Simulation summary

formula; symmetry; functional; electron polaron coupling constant α; stabilisation energy of the electron polaron [meV]; electron polaron effective mass [m_0]; dimensionless Fröhlich hole–phonon coupling constant; average energy of the polar longitudinal-optic modes [meV]
monoclinic Na2CN2 (disodium cyanamide); C2/m; r²SCAN; 3.11; 157; 1.3; 6.25; 48